[HLE17] Sr2CaSnTe4 (space group P2/m), tin-site aluminum, on 1 of 4 sublattice sites: net μ_spin per cell = 1 μ_B, highest spin moment of any atom = 0.277 μ_B
[hybrid DFT (HSE06)] ordered GaP0.125As0.875 (space group Pmm2): computed largest E_g near the Fermi energy = 1.550 eV, computed occupied-unoccupied gap = 1.550 eV
[DFT (PBEsol)] Ag2HgSnS2Se2 (space group Fmm2), tin-site tantalum, on 1 of 4 sublattice sites: computed occupied-unoccupied gap = 0.000 eV
[r²SCAN+D3(BJ)-ATM] Zn8SeTe7 (space group Pmm2): E_f = -0.57 eV/atom
[DFT (PBEsol)] Ba2Ag2NiO2Se2 (space group I4/mmm), Sb substituting for Se, 1 in 8: ΔE_sub = 1.67 eV
[DFT (r2SCAN)] Ga4Al3AsSb6 (space group P1), neutral gallium vacancy defect (site 3 of 4), vs. pure elements, 42 atoms/cell: defect formation energy = 2.58 eV
[DFT (r2SCAN)] Ag15In4Sn (space group P4/mmm), neutral In vacancy (site 2 of 2), 40-atom cell, from the pure elements: defect formation energy = 0.82 eV
[vdW-DF2] Fe5CoPt4(110) slab (space group Pmmm), 4.3 Å slab: work function Φ = 5.21 eV
[hybrid DFT (HSE06)] MnAu5Cu (space group P4/mmm), neutral copper vacancy defect, vs. pure elements, 28 atoms/cell (remark: doubtful: it includes the strain energy of another functional's geometry): defect formation energy = 0.44 eV
[hybrid DFT (HSE06)] BiAlF6 (space group R-3), neutral Al vacancy, 32-atom cell: computed largest E_g near the Fermi energy = 4.177 eV, computed occupied-unoccupied gap = 1.631 eV, net μ_spin per cell = 3 μ_B, highest spin moment of any atom = 0.313 μ_B
[hybrid DFT (HSE06)] InGa4PSb4 (space group R3m), neutral antisite phosphorus on the antimony sublattice (site 3 of 4), supercell of 30 atoms: DOS within ~0.4 eV of E_F = 0.033 states/eV per atom
[PET-OMat-S (machine-learned potential)] Cd4HgSe2Te3 (space group R3m): lowest q = 0 optical phonon frequency ν_opt (minus sign if imaginary) = 18.75 cm⁻¹
[DFT (r2SCAN)] Hf2WIrO8 (space group Cmmm), neutral oxygen self-interstitial, supercell of 24 atoms (remark: doubtful): net μ_spin per cell = 0.000 μ_B, highest spin moment of any atom = 0.000 μ_B
[DFT (r2SCAN)] Ba3SiS2O3 (space group R3m): computed E_gap = 3.51 eV
[DFT (r2SCAN)] B2 CoAl (space group Pm-3m), aluminum-site zinc, on 1 of 16 sublattice sites: ΔE_sub = 1.11 eV
[DFT (r2SCAN)] YbFe2Ge2 (space group I4/mmm) (remark: 4f moments left out): magnetic moment per atom = 0.80 μB/atom
[hybrid DFT (HSE06)] Pt2AuCu9 (space group P4/mmm), neutral Cu-on-Au antisite, 48-atom cell: DOS within ~0.4 eV of E_F = 0.201 states/eV per atom
[DFT (r2SCAN)] Hf4ZrC5 (space group I4/m), (110) surface, 15.5 Å film: computed E_gap = 0.00 eV
[hybrid DFT (HSE06)] Ta4Mo3(0001) slab (space group R-3m), 6.5 Å slab (remark: doubtful): DOS within ~0.2 eV of E_F = 0.948 states/eV per atom
[MN12-SX] Mg5Ni (space group P-62m): DOS within ~0.4 eV of E_F = 0.349 states/eV per atom
[r²SCAN+rVV10] Ga5AlP2Sb4 (space group P3m1), aluminum-site indium, on 1 of 4 sublattice sites (remark: doubtful: it includes the strain energy of another functional's geometry): ΔE_sub = 0.37 eV
[hybrid DFT (HSE06)] PdNi2Zn3(110) slab (space group P4/mmm), 3.9 Å slab: computed E_gap = 0.00 eV
[SOGGA11] BrCl (space group Cmcm), neutral bromine vacancy defect, supercell of 32 atoms (remark: doubtful: the moment doesn't fit the electron count, so bands are partly filled on this k-mesh): net μ_spin per cell = 0.741 μ_B, highest spin moment of any atom = 0.085 μ_B
[DFT (PBEsol)] NaHS (space group R3m): atomic volume = 16.6 Å³/atom